Simulation summary

Q: What does r²SCAN give for PaCuSi in P6₃/mmc, #194?
A: The R(450 nm) is 49 %, the R(550 nm) is 52 %, the R(633 nm) is 54 % and the R(650 nm) is 55 %.

Q: What does r²SCAN give for Sr₃Rh₄Ga₄ in I-43m, #217?
A: The R(450 nm) is 44 %, the R(550 nm) is 47 %, the R(633 nm) is 61 % and the R(650 nm) is 60 %.

Q: What does r²SCAN give for Pd₂Al in Pnma, #62?
A: The R(450 nm) is 51 %, the R(550 nm) is 62 %, the R(633 nm) is 64 % and the R(650 nm) is 65 %.

Task: estimate the r²SCAN result for Ta₅Cr₄Ru in P4/mmm, #123.
Answer: R(450 nm) 55 %, R(550 nm) 54 %, R(633 nm) 54 % and R(650 nm) 54 %

Q: What does r²SCAN give for Nb₄Zn₂C in Fd-3m, #227?
A: The R(450 nm) is 55 %, the R(550 nm) is 55 %, the R(633 nm) is 59 % and the R(650 nm) is 60 %.

Q: What does r²SCAN give for Nb₃Mo₅ in Imm2, #44?
A: The R(450 nm) is 59 %, the R(550 nm) is 61 %, the R(633 nm) is 62 % and the R(650 nm) is 62 %.

Q: What does r²SCAN give for Rh₆Al₂B in Fm-3m, #225?
A: The R(450 nm) is 58 %, the R(550 nm) is 68 %, the R(633 nm) is 62 % and the R(650 nm) is 61 %.

Q: What does r²SCAN give for YPtAs in P6₃/mmc, #194?
A: The R(450 nm) is 39 %, the R(550 nm) is 43 %, the R(633 nm) is 44 % and the R(650 nm) is 44 %.